First-principles data

Within r2SCAN (VASP, relaxed, k points: 3), the Ge-site B impurity in the amorphous overlayer of the Ti0.50(Si,Ge)0.50/Si0.5Ge0.5 contact (wide sample #9, site #5, neighbors Ti ×2, Ge ×2, Si ×2) is found to have a segregation energy with respect to a bulk site of 0.07 eV, a ΔSBH for electrons of -0.001 eV and a ΔV (doped − undoped) of -13.8 Å^3.
the Ru (20-21) GB with S_i (site 1) + O_Ru (loose site) was studied in r2SCAN (our DFT code, on a learned potential's structure, mesh ang: 32), where its grain boundary segregation energy per defect equals -1.59 eV and its grain boundary energy per unit area equals -1.10 J m⁻².
Within PET-MAD (a learned potential), the second form of the Σ = 5 (210) CSL boundary in copper with C inserted at interstitial position 2 and O in place of Cu at the roomy position is found to have a grain boundary segregation energy per defect of -0.7 eV, a grain boundary energy per unit area of 0.27 J m⁻² and an excess volume V_ex of 0.857 Å.
Within HSE06 (CP2K, on relaxed structures), Ge hopping along Si⁰-Ge(for Si³⁺)-O at a Si(001)/SiO2 interface, model A (entry 1: Si-Si 2.39 Å, Si-O-Si 118°) is found to have an activation barrier E_a for the diffusion jump of 0.9 eV.